* ZrCoGe2Si2 [R3m]: MACE-MPA-0 (machine-learned potential) lowest zone-centre optic mode frequency (negative when imaginary) 109.7 cm-1
* BN [P-6m2]: LDA lowest zone-centre optic mode frequency (negative when imaginary) 52.60 cm-1
* In8P5As2Sb [R3m]: PET-OMat-S (machine-learned potential) lowest zone-centre optic mode frequency (negative when imaginary) 19.57 cm-1
* wurtzite CdS [P63mc], -0.8% biaxial strain in the (0001) plane: PET-MAD-S 1.6+D3(BJ) (machine-learned potential) lowest zone-centre optic mode frequency (negative when imaginary) 37.68 cm-1
* Ag2NiSn [Pmm2]: SevenNet-l3i5 (machine-learned potential) lowest zone-centre optic mode frequency (negative when imaginary) 55.81 cm-1
* FeSe [P6_3/mmc], on the lattice of MnSe: PET-OMat-S (machine-learned potential) lowest zone-centre optic mode frequency (negative when imaginary) 49.27 cm-1
* wurtzite GaAs [P63mc]: PBE+D4 lowest zone-centre optic mode frequency (negative when imaginary) 55.04 cm-1
* tetragonal perovskite PbTiO3, +2.4% biaxial strain in the (100) plane: PBE lowest zone-centre optic mode frequency (negative when imaginary) 90.29 cm-1, one-third of the trace of the high-frequency dielectric tensor 5.951, directionally averaged long-wavelength refractive index 2.439; vs measured: unstrained PbTiO3 (P4mm): electronic permittivity 7 (300 K), refractive index 2.668 (ceramic, at 633 nm)
* NbMnFe4 [P6_3mc]: SevenNet-0 (machine-learned potential) lowest zone-centre optic mode frequency (negative when imaginary) 81.01 cm-1
* Pb2YNbO6 [Fm-3m]: MACE-MPA-0 (machine-learned potential) lowest zone-centre optic mode frequency (negative when imaginary) -190.4 cm-1
* ordered Ta0.5Nb0.5C [P4/mmm]: PET-MAD-S 1.6 (machine-learned potential) lowest zone-centre optic mode frequency (negative when imaginary) 28.85 cm-1
* SnPb6SeTe6 [R3m]: PET-OMAD-S (machine-learned potential) lowest zone-centre optic mode frequency (negative when imaginary) 24.10 cm-1
* CrRe2MoO12 [P4mm]: SevenNet-0 (machine-learned potential) lowest zone-centre optic mode frequency (negative when imaginary) -108.9 cm-1
* ordered MgSe0.25Te0.75 [P-4m2], -0.75% biaxial strain in the (100) plane: PBEsol lowest zone-centre optic mode frequency (negative when imaginary) 41.57 cm-1
* MgHfTa2O8 [P2]: PBEsol lowest zone-centre optic mode frequency (negative when imaginary) 100.3 cm-1
* PbZnI4 [R-3m]: LDA lowest zone-centre optic mode frequency (negative when imaginary) 15.57 cm-1